Simulation summary

According to r2SCAN+rVV10, C10H5Cl2NO2 (P-1) has an elastic tensor component C45 of -2.2 GPa, an elastic tensor component C46 of -4.1 GPa and an elastic tensor component C56 of 2.5 GPa.
According to r2SCAN, HfAg2BaF8 (P2/m) has an elastic tensor component C11 of 55.4 GPa, an elastic tensor component C12 of 34.9 GPa, an elastic tensor component C13 of 28.1 GPa, an elastic tensor component C22 of 115 GPa, an elastic tensor component C23 of 35.7 GPa and an elastic tensor component C33 of 62.7 GPa.
At the r2SCAN level, TiRhMnSe4 (Cm) shows an elastic tensor component C11 of 104 GPa, an elastic tensor component C12 of 42.3 GPa, an elastic tensor component C13 of 40.6 GPa, an elastic tensor component C22 of 131 GPa, an elastic tensor component C23 of 46.3 GPa and an elastic tensor component C33 of 122 GPa.
According to r2SCAN, CoCu3Se4 (P-43m) has an elastic tensor component C11 of 61.8 GPa, an elastic tensor component C12 of 25.1 GPa and an elastic tensor component C44 of 20.0 GPa.
According to r2SCAN, ordered Ga0.75Al0.25N (Cm) has an elastic tensor component C11 of 367 GPa, an elastic tensor component C12 of 106 GPa, an elastic tensor component C13 of 127 GPa, an elastic tensor component C22 of 374 GPa, an elastic tensor component C23 of 125 GPa and an elastic tensor component C33 of 350 GPa.
According to r2SCAN, Zr2Mg (I4/mmm) has an elastic tensor component C11 of 127 GPa, an elastic tensor component C12 of 18.0 GPa, an elastic tensor component C13 of 41.5 GPa, an elastic tensor component C33 of 102 GPa, an elastic tensor component C44 of 45.3 GPa and an elastic tensor component C66 of 8.9 GPa.
At the r2SCAN+U level, ZnCoSnO4 (Imma) shows an elastic tensor component C44 of 86.8 GPa, an elastic tensor component C55 of 72.6 GPa and an elastic tensor component C66 of 47.8 GPa.
At the r2SCAN level, TiHf3N (Pm-3m) shows an elastic tensor component C11 of 260 GPa, an elastic tensor component C12 of 103 GPa and an elastic tensor component C44 of 102 GPa.